Calculated properties

According to HSE06 ΔSCF on r2SCAN geometries, the O atom (of those within 4 Å) whose 1s level changes most at an O vacancy (charge +2) in amorphous indium zinc oxide with an atomic In:Zn ratio of 2:1 (remark: not checked against measurements; a learned potential made the glass; without the cell's charged background, about 0.2 eV higher per unit of positive charge; some sites include a lasting rearrangement of the glass) has a core-level O 1s binding-energy shift (relative to its element's mean in the defect-free film, mean over 8 sites) of 0.42 eV, a core-level O 1s binding-energy shift (relative to its element's mean in the defect-free film, lowest of 8 sites) of 0.04 eV, a core-level O 1s binding-energy shift (relative to its element's mean in the defect-free film, highest of 8 sites) of 1.12 eV, a core-level O 1s binding-energy shift (relative to its element's mean in the defect-free film, mean over the 3 sites where it's bonded to 3 In and 1 Zn) of 0.32 eV and a core-level O 1s binding-energy shift (relative to its element's mean in the defect-free film, mean over the 3 sites where it's bonded to 4 In) of 0.67 eV. According to HSE06 ΔSCF on r2SCAN geometries, an O atom (of a hydroxyl; neighbours Ga at 1.83 Å (which has 4 O), In at 2.18 Å (5 O); H at 0.986 Å; 0.99 Å from the defect) at interstitial H (charge +1; as a hydroxyl; nearest metals Ga at 2.3 Å, Ga at 2.5 Å, Zn at 2.6 Å, In at 2.7 Å and Zn at 3.2 Å) in amorphous indium gallium zinc oxide with an atomic ratio of In:Ga:Zn = 2:2:1 (remark: a learned potential made the glass; without the cell's charged background, about 0.2 eV higher per unit of positive charge) has a core-level O 1s binding-energy shift (relative to its element's mean in the defect-free film) of 1.48 eV. According to LAK ΔSCF on r2SCAN geometries, an O atom (of a hydroxyl; neighbours Ga at 2.07 Å (which has 5 O), In at 2.24 Å (6 O), In at 2.26 Å (6 O); H at 0.978 Å; 0.98 Å from the defect) at interstitial H (charge +1; as a hydroxyl; nearest metals In at 2.4 Å, Ga at 2.5 Å, In at 2.6 Å, Ga at 3.0 Å and Ga at 3.4 Å) in amorphous indium gallium oxide with an atomic In:Ga ratio of 1:5 (remark: a learned potential made the glass; without the cell's charged background, about 0.2 eV higher per unit of positive charge) has a core-level O 1s binding-energy shift (relative to its element's mean in the defect-free film) of 1.25 eV. At the r2SCAN ΔSCF on HSE06 geometries level, an O atom (bonded to 2 Si at 1.62 to 1.63 Å with an angle of 122°; 5.5 Å into the amorphous SiO2 from the interface) in a stack of a-HfO$_2$/a-SiO$_2$ stack (model 2) (remark: atoms' shifts narrowly missed their lab check; one small model of the interface; includes this model's interface dipole) shows a core-level O 1s binding-energy shift (relative to the mean line inside the amorphous HfO2) of 1.80 eV. According to RPBE ΔSCF on r2SCAN+rVV10 geometries, an O atom (bonded to H and C, and to Al of the surface) of intact adsorbed HCOOH on pristine NiAl(110) (θ = 1.08 nm⁻²) (remark: not checked against measurements) has a core-level O 1s binding-energy shift (relative to O bonded to H and C in gaseous HCOOH, after adding the adsorbate-free surface's work function) of -3.31 eV. According to r2SCAN ΔSCF on HSE06 geometries, an O atom (bonded to 2 Si at 1.61 to 1.72 Å with an angle of 146°; 3.3 Å from the defect's centre; 0.8 Å into the Si from the interface) at interstitial H (charge -1; 3.1 Å into the Si from the interface) in a stack of atomistic model 2 of SiO$_2$ on the (001) surface of silicon (remark: atoms' shifts narrowly missed their lab check; one small model of the interface; includes this model's interface dipole) has a core-level O 1s binding-energy shift (relative to the mean line inside the amorphous SiO2 without the defect) of -2.40 eV. According to r2SCAN ΔSCF on HSE06 geometries, an O atom (bonded to 2 Hf at 2.03 to 2.17 Å and 1 Zr at 2.16 Å; 5.7 Å into the orthorhombic Hf0.5Zr0.5O2 from the interface) in a stack of o-Hf$_{0.5}$Zr$_{0.5}$O$_2$(100) on a-SiO$_2$ (remark: atoms' shifts narrowly missed their lab check; one small model of the interface; the alloy is an ordered stand-in) has a core-level O 1s binding-energy shift (relative to the mean line inside the orthorhombic Hf0.5Zr0.5O2) of -0.21 eV. According to HSE06 ΔSCF on r2SCAN geometries, an O atom (neighbours Zn at 1.96 Å (which has 4 O), Zn at 1.98 Å (5 O), Zn at 2.11 Å (4 O), In at 2.14 Å (5 O); 2.5 Å from the defect) at interstitial H (charge -1; as H on metal; nearest metals Ga at 1.7 Å, In at 1.8 Å, Zn at 2.7 Å, In at 3.2 Å and In at 3.3 Å) in amorphous indium gallium zinc oxide with an atomic ratio of In:Ga:Zn = 3:1:1 (remark: not checked against measurements; a learned potential made the glass; usually not the lowest form at this charge; without the cell's charged background, about 0.2 eV higher per unit of positive charge) has a core-level O 1s binding-energy shift (relative to its element's mean in the defect-free film) of -0.67 eV. According to r2SCAN ΔSCF on r2SCAN+rVV10 geometries, an O atom (in C6H20HfN3O3Sn; bonded to H and Sn; accepting an H bond from O) of the adsorbed product of the step Sn-O-H* + Hf(NMe2)4 → Sn-O-Hf(NMe2)3* + HNMe2 (earlier: SnCl4 binds at O-H and loses Cl as HCl, then H2O replaces the grafted group's Cl with OH, releasing HCl (three times)) on hydroxylated α-cristobalite SiO$_2$(101) (single silanols, 4.9 OH/nm²) (θ = 0.61 nm⁻²) (remark: not checked against measurements; the product may have lower forms) has a core-level O 1s binding-energy shift (relative to O bonded to 2 H in gaseous H2O) of -2.20 eV, an initial-state part of the O 1s shift (relative to O bonded to 2 H in gaseous H2O) of 0.60 eV and a final-state (screening) part of the O 1s shift (relative to O bonded to 2 H in gaseous H2O) of -2.80 eV. At the HSE06 ΔSCF level, an O atom (bonded to 3 Al at 1.78 to 1.83 Å; 2.5 Å from the defect's centre; 2.5 Å into the amorphous Al2O3 from the interface) at an O vacancy (charge 0; 3.3 Å into the amorphous Al2O3 from the interface) in a stack of Al$_2$O$_3$/cation-terminated In$_{0.5}$Ga$_{0.5}$As(001) (remark: atoms' shifts narrowly missed their lab check; one small model of the interface; the alloy is an ordered stand-in) shows a core-level O 1s binding-energy shift (relative to the mean line inside the amorphous Al2O3 without the defect) of 0.23 eV. According to r2SCAN ΔSCF, an O atom (bonded to 3 Hf at 2.03 to 2.23 Å; 2.6 Å from the defect's centre; 4.5 Å into the amorphous HfO2 from the electrode's outer plane) at an O vacancy (4.2 Å into the amorphous HfO2 from the electrode's outer plane) in a stack of TiN(001)–amorphous HfO$_2$–TiN(001) junction with O added at an areal density of 5.2 nm⁻² (remark: atoms' shifts narrowly missed their lab check; one small model of the interface; the stack has a lower, rebuilt form; includes a wider rearrangement of the stack; atoms move off their sites; the defect has rebonded away from its first site) has a core-level O 1s binding-energy shift (relative to the same atom without the defect) of 1.00 eV. According to r2SCAN ΔSCF on r2SCAN+rVV10 geometries, an O atom (in CO; bonded to C; one of 2 alike) of reacted dicobalt hexacarbonyl tert-butylacetylene (split into C10H9Co2O4 (on Al and Ru), 2 × CO (on Ru) and H (on Ru)) on pristine RuAl(110) (θ = 1.00 nm⁻²) (remark: not checked against measurements; other products may be lower) has a core-level O 1s binding-energy shift (relative to O bonded to C in gaseous CCTBA, after adding the adsorbate-free surface's work function) of -3.13 eV, an initial-state part of the O 1s shift (relative to O bonded to C in gaseous CCTBA, after adding the adsorbate-free surface's work function) of -0.80 eV and a final-state (screening) part of the O 1s shift (relative to O bonded to C in gaseous CCTBA, after adding the adsorbate-free surface's work function) of -2.33 eV.